Compound; Symmetry; Case; Functional; Remark; Result
MnWB₄; Immm; -; HSE06 hybrid DFT; -; volume 9 Å³/atom
PtCu₄; I4/m; -; r2SCAN meta-GGA; -; ΔHf -0.1 eV atom⁻¹
ordered Si₀.₅Ge₀.₁₂₅Sn₀.₃₇₅; P2; -; r²SCAN+rVV10; -; ΔHf 0.1 eV atom⁻¹
SrAg₂SeTe; P3m1; -; TASK; -; direction-averaged hole mass mh (harmonic mean) 0.401 m₀
Ti₂MoAu; Fm3̄m; -; MACE-MPA-0 (machine-learned potential); without LO-TO splitting; highest Γ-point phonon frequency 239 cm-1
ZrSnPtS6; P3m1; -; r²SCAN+D3(BJ); without LO-TO splitting; highest Γ-point phonon frequency 368 cm-1
W3VCN; Imm2; +1.5% biaxial strain in the (010) plane; HSE12s; -; volume 12 Å³/atom
LiBiO₂; C2/c; -; AFQMC; -; energy of cohesion 3.975 eV atom⁻¹